DFT results

PBEsol on HSE06 geometries run on 4H-carborundum, C monovacancy complexed with P on the Si site (V_{C}–P_{Si}), 4H polytype, charge 0, spin 1/2, on the quasi-cubic site of C and the quasi-cubic site of Si, about Cs symmetry, nucleus: C with 4 Si at 1.87 to 1.89 Å, 1.89 Å from the atom with the most spin, mean of 2 alike finished: ¹³C Fermi contact term a = 16.6 MHz, dipolar ¹³C hyperfine coupling constant T (A∥ = a_iso + 2T) = 3.53 MHz, site spin magnetisation (Voronoi-cell integration) = 0.039 electrons
r²SCAN on HSE06 geometries run on carbon (Fd-3m), substitutional Al (Al_{C}), charge +1, spin 1, about C3v symmetry, nucleus: C with 4 C at 1.53 to 1.55 Å, 2.35 Å from the atom with the most spin, mean of 9 alike (remark: probably depends on the cell's size; in a test radical the isotropic part was over 25% off the all-electron value) finished: ¹³C Fermi contact term a = 6.04 MHz, dipolar ¹³C hyperfine coupling constant T (A∥ = a_iso + 2T) = 2.20 MHz